{"formula": "bare Cu(100)", "case": "ordered monolayer of the thiol C18H38S (R-SH → RS* + ½ H2, R = octadecyl), 5.26 molecules per nm², 2 per cell", "xc": "optB88-vdW on rev-vdW-DF2 geometries", "remark": "not checked against measurements; without the metal adatoms that real thiolates bind", "grafting energy per molecule from the vapour onto the ungrafted surface (favourable when negative) [eV]": -3.48}